First-principles data

At the PW6B95-D3(BJ)//ωB97X-D3(BJ) level, gaseous Ir(SiH2Cl)Cl4 (remark: the singlet is spin-contaminated, so the true gap may be twice this; a species has a lower, rearranged form; strong spin-orbit coupling is left out) shows an ES − ET of 18.3 kJ/mol.
At the PBE0-D3(BJ)//ωB97X-D3(BJ) level, gaseous Ni(N(CH3)2)(tmeda)Cl (tmeda: tetramethylethylenediamine) shows an ES − ET of 23.9 kJ/mol.
At the PBE0-D3(BJ)//ωB97X-D3(BJ) level, gaseous Re(CH3O)Cl4 (remark: the singlet is spin-contaminated, so the true gap may be twice this; strong spin-orbit coupling is left out) shows an ES − ET of 30.0 kJ/mol.
According to ωB97M-V//ωB97X-D3(BJ), gaseous Ni(SiCl3)(tmeda)Cl (tmeda: tetramethylethylenediamine) (remark: a ground state's spin is unsure) has an ES − ET of 13.4 kJ/mol.
According to PBE0-D3(BJ)//ωB97X-D3(BJ), gaseous Mo(SiH3O)2(acac)2 (acac: acetylacetonate) (remark: the singlet is spin-contaminated, so the true gap may be twice this) has an ES − ET of 34.6 kJ/mol.